Computed values

GW (G0W0@r²SCAN) predicts that CsCaMnCl6 in C2 has a calculated gap between the highest occupied and lowest unoccupied levels of 3.310 eV.

HSE gives the neutral point defect Vac_Si (next to 2 Ge and 2 Si) in ordered Ge0.25Si0.75 in Pmmn (32 atoms per supercell) a calculated gap between the highest occupied and lowest unoccupied levels of 0.000 eV.